Calculated properties

| compound | symmetry | case | theory | remark | result |
|---|---|---|---|---|---|
| HfSiO4 | I41/amd | Nb on Si's site | r2SCAN with HSE06 band edges | less sure for a partly filled d or f shell; an unsure finite-size correction; the carriers may be the host's own; a charge may not be stable; the host's gap may be too narrow; this method missed its lab check | (4−/5−) level relative to the valence band maximum 6.88 eV; (4−/5−) level's depth below the conduction band minimum 0.37 eV |
| zincblende CdTe | - | tellurium divacancy (V_Te–V_Te), energetically preferred configuration in each charge state | r2SCAN meta-GGA | not checked against measurements | (2+/0) level relative to the valence band maximum 0.76 eV; pressure coefficient of ε(+2/0) − E_V -190 meV/GPa; pressure coefficient of E_C − ε(+2/0) 270 meV/GPa |
| paratellurite (TeO2) | - | Pd on the Te site | r2SCAN with HSE06 band edges | less sure for a partly filled d or f shell; the host's gap may be too narrow | (+/0) level relative to the valence band maximum 0.81 eV; (+/0) level's depth below the conduction band minimum 3.35 eV; (0/−) level relative to the valence band maximum 1.10 eV; (0/−) level's depth below the conduction band minimum 3.07 eV; (−/2−) level relative to the valence band maximum 1.60 eV; (−/2−) level's depth below the conduction band minimum 2.57 eV |
| β-Ga2O3 | C2/m | Hf on Ga's site next to Zn on Ga's site, in its lowest form at each charge | r2SCAN meta-GGA | its two charges lie on unlike sites or axes; one charge would lose its carrier to a band; not checked against measurements | (+/0) level relative to the valence band maximum -0.02 eV; pressure coefficient of ε(+1/0) − E_V 4 meV/GPa; pressure coefficient of E_C − ε(+1/0) 41 meV/GPa |
| orthorhombic Si2CN4 | Aea2, orthorhombic | Cu at an interstitial site | DD-RSH-CAM | a lower state may be missing; less sure for a partly filled d or f shell; this method missed its lab check | (2+/+) level relative to the valence band maximum 2.02 eV; (2+/+) level's depth below the conduction band minimum 5.44 eV |
| hexagonal La2O3 | P-3m1 | Hf on La's site, net spin 1 μB at charge 0 and 0 μB at charge -1, in a metastable form at charge 0 | HSE06 hybrid DFT | one charge is never the lowest (negative U) | (0/−) level relative to the valence band maximum 4.82 eV; (0/−) level's depth below the conduction band minimum 0.42 eV |
| a-InGaZnO4 with interstitial O | - | at a site where it rests at charge 0 as a peroxide ion, with O bonded to Ga at 1.98 Å, Zn at 2.23 Å, In at 2.25 Å, and O bonded to Ga at 1.97 Å, Zn at 2.43 Å | r2SCAN meta-GGA | a learned potential made the glass; not checked against measurements, and a related check on crystals missed; one site in one model | (0/2−) level relative to the valence band maximum 0.14 eV |
| m-HfO2 | - | Nb–Si complex (Nb_Hf–Si_Hf), spin-polarized, total moment 0 μB at charge state +1 and 1 μB at charge state 0 | DD-r2SCAN | - | (+/0) level relative to the valence band maximum 4.43 eV; (+/0) level's depth below the conduction band minimum 2.15 eV |
| α-Al2O3 | R-3c | Ag on Al's site, net spin 2 μB at charge 0 and 1 μB at charge -1 | HISS | this method missed its lab check | (0/−) level relative to the valence band maximum 3.26 eV; (0/−) level's depth below the conduction band minimum 6.19 eV |
| Hf_Mo–H_ad complex in free-standing monolayer 2H-MoTe2 | - | - | dielectric-dependent range-separated hybrid r2SCAN | the same atoms are lower as another defect; a charge is only barely stable; such values missed their lab check | (+/0) level relative to the valence band maximum 0.13 eV; (+/0) level's depth below the conduction band minimum 1.77 eV; ε(+1/0) vs. vacuum -5.26 eV |
| rhombohedral BaTiO3 | - | Si at an interstitial site | r2SCAN with HSE06 band edges | a lower state may be missing; the host's gap is unsure | (4+/2+) level relative to the valence band maximum 2.82 eV; (4+/2+) level's depth below the conduction band minimum 1.14 eV |
| cubic BAs | - | Cd on the B site | G₀W₀@r2SCAN + r2SCAN relaxation energies | not converged with the cell's size; not checked against measurements | (0/−) level relative to the valence band maximum 0.57 eV |
| single Ca atom adsorbed on a suspended 2H-WSe2 monolayer | - | - | r2SCAN+rVV10 | such values missed their lab check | (2+/+) level relative to the valence band maximum 0.12 eV; (2+/+) level's depth below the conduction band minimum 1.58 eV; ε(+2/+1) vs. vacuum -5.23 eV; (+/0) level relative to the valence band maximum 1.25 eV; (+/0) level's depth below the conduction band minimum 0.46 eV; ε(+1/0) vs. vacuum -4.10 eV |
| 4H-SiC | P63mc, hexagonal | vacancy–O complex (V_Si–O_i), at the h site of Si, total magnetic moment 1 μ_B for q = +1 and 0 μ_B for q = 0 | HSE06 hybrid DFT | the same atoms are lower as another defect; the spin is unsure; may be a broken-symmetry spin state | (+/0) level relative to the valence band maximum 0.70 eV; (+/0) level's depth below the conduction band minimum 2.44 eV |
| cubic ordered ZnSe0.25S0.75 | P-43m, cubic | O at an interstitial site, alloy with an ordered atomic arrangement | HSE06 hybrid DFT | a lower state may be missing; the host's gap may be too narrow; this method missed its lab check | (0/2−) level relative to the valence band maximum 1.89 eV; (0/2−) level's depth below the conduction band minimum 1.14 eV |
| cristobalite-like GeSe2 | I-42d, tetragonal | Mo at an interstitial site | G₀W₀@r2SCAN + r2SCAN+rVV10 relaxation energies | a lower state may be missing; less sure for a partly filled d or f shell; not converged with the cell's size; not checked against measurements | (+/0) level relative to the valence band maximum 1.45 eV; (0/2−) level relative to the valence band maximum 1.93 eV |
| alpha-quartz SiO2 | P3221, trigonal | Ag on the Si site, spin magnetic moments of 1 and 0 μB in charge states -2 and -3, respectively, metastable in charge state -2 | HISS | an unsure charge correction; this method missed its lab check | (2−/3−) level relative to the valence band maximum 6.73 eV; (2−/3−) level's depth below the conduction band minimum 2.24 eV |
| tetragonal ZrSiO4 | I41/amd, tetragonal | B on the O site | G₀W₀@r2SCAN + r2SCAN relaxation energies | the host's gap may be too narrow; not converged with the cell's size; not checked against measurements | (3+/2+) level relative to the valence band maximum 4.03 eV; (2+/+) level relative to the valence band maximum 4.03 eV |
| monoclinic Al7BN8 | Cm, monoclinic | Ta at an interstitial site, alloy with an ordered atomic arrangement | r2SCAN with HSE06 band edges | a lower state may be missing; the guest may have taken a host atom's site; spin-orbit coupling matters here, and is left out; less sure for a partly filled d or f shell; an unsure finite-size correction; the host's gap may be too narrow | (5+/3+) level relative to the valence band maximum 0.76 eV; (5+/3+) level's depth below the conduction band minimum 4.33 eV; (3+/2+) level relative to the valence band maximum 2.70 eV; (3+/2+) level's depth below the conduction band minimum 2.39 eV |
| wurtzite GaN | P63mc, hexagonal | Be–Mg complex (Be_Ga–Mg_Ga), spin-polarized, total moment 1 μB at charge state +1 and 0 μB at charge state 0 | DD-r2SCAN | one charge is never the lowest (negative U); the spin is unsure | (+/0) level relative to the valence band maximum 0.68 eV; (+/0) level's depth below the conduction band minimum 3.01 eV |
| stibnite Sb2S3 | - | Ti at an interstitial site | DD-RSH-CAM | a lower state may be missing; less sure for a partly filled d or f shell; this method missed its lab check | (4+/3+) level relative to the valence band maximum 0.59 eV; (4+/3+) level's depth below the conduction band minimum 1.22 eV |
| wurtzite ZnO | P63mc | Cu on Zn's site next to N on O's site, in its lowest form at each charge | DD-r2SCAN | not checked against measurements | (0/−) level relative to the valence band maximum 2.01 eV; pressure coefficient of ε(0/-1) − E_V -2 meV/GPa; pressure coefficient of E_C − ε(0/-1) 17 meV/GPa |
| zinc-blende GaAs | F-43m | interstitial W, net spin 3 μB at charge +3 and 2 μB at charge +2 | DD-r2SCAN | - | (3+/2+) level relative to the valence band maximum 0.02 eV; (3+/2+) level's depth below the conduction band minimum 1.32 eV |
| MgZnSe2 | P-4m2 | La on Mg's site, an ordered alloy | r2SCAN+rVV10 with HSE06 band edges + a hydrogenic model with r2SCAN's band mass | less sure for a partly filled d or f shell; the host's gap may be too narrow; this method missed its lab check | (+/0) level relative to the valence band maximum 2.90 eV; (+/0) level's depth below the conduction band minimum 0.04 eV |
| O on B's site beside O on N's site in free-standing monolayer h-BN | - | - | HSE06 hybrid DFT | the same atoms are lower as another defect; such values missed their lab check | (+/0) level relative to the valence band maximum -0.10 eV; ε(+1/0) vs. vacuum -6.66 eV; (0/−) level relative to the valence band maximum 4.83 eV; ε(0/-1) vs. vacuum -1.74 eV |
| alpha-GeSe | - | Er on the Ge site | r2SCAN+rVV10 with HSE06 band edges + a hydrogenic model with r2SCAN's band mass | this method missed its lab check; 4f levels left out | (+/0) level relative to the valence band maximum 1.35 eV; (+/0) level's depth below the conduction band minimum 0.01 eV |
| MgO | Fm-3m | vanadium (V, which isn't a vacancy) on Mg's site, in its lowest form at each charge | DD-r2SCAN | not checked against measurements | (+/0) level relative to the valence band maximum 4.62 eV; pressure coefficient of ε(+1/0) − E_V 10 meV/GPa; pressure coefficient of E_C − ε(+1/0) 55 meV/GPa |